First-principles data

rhombohedral Zn2Cd2Se3Te (R3m, #160) was studied in DFT-r2SCAN, where its effective mass of electrons equals 0.11 m₀.

NiPtAl2 (Fm-3m) was studied in EAM (force field), where its average volume per atom equals 14 Å3/atom.

rhombohedral Zn3Cd4S7 (R3m, #160) was studied in Stillinger-Weber (force field), where its polycrystalline shear modulus in the Voigt-Reuss-Hill approximation equals 38.94 GPa, its isotropic Young's modulus in the Voigt–Reuss–Hill (VRH) scheme equals 99.98 GPa, its C11 equals 137.3 GPa, its C12 equals 49.22 GPa, its C13 equals 46.62 GPa and its C33 equals 134.2 GPa.

tetragonal CdInIr2 (P4/mmm, #123) was studied in DFT-HSE06, where its calculated energy band gap equals 0.0 eV.

Within DFT (LDA), tetragonal GaIn2F5 (I4mm, #107) is found to have a lowest optical-branch frequency at the BZ center (negative for an imaginary mode) of 39.04 1/cm.

BaMn2Bi2 (I4/mmm) (at 1.5 GPa) was studied in DFT-HSE06, where its calculated energy band gap equals 0.6 eV.

Within MACE-MPA-0 (machine-learned potential), rhombohedral YKSSe (R3m, #160) (remark: without LO-TO splitting) is found to have a highest Γ-point phonon frequency of 242 1/cm.

monoclinic Tl2RbGd3S6 (C2/m, #12) was studied in DFT-r2SCAN, where its average volume per atom equals 27 Å3/atom.